compound  space group  system  theory  Bader charge of O (ground state) [e]  change in the Bader charge of O (from the perfect crystal) [e]
monoclinic HfO2  P2_1/c, monoclinic  vanadium-for-Hf substitution, charge +1, atom: O with 1 V at 1.76 Å and 2 Hf at 2.23 to 2.27 Å, 1.8 Å from the defect  r2SCAN  -1.08  0.21